DFT results

Within r²SCAN, the (110) face of Al2CO [Pna21] is found to have a surface energy γ of 1.82 J/m2. The (221) surface of Nb3Ru [P4/mmm] was studied in r²SCAN, where its surface energy γ equals 2.44 J/m2. The (010) face of AlTiSbO6 [Pnc2] was studied in r²SCAN, where its surface energy γ equals 1.90 J/m2. The (10-10) face of YRh2 [P63/mmc] was studied in r²SCAN, where its surface energy γ equals 1.93 J/m2.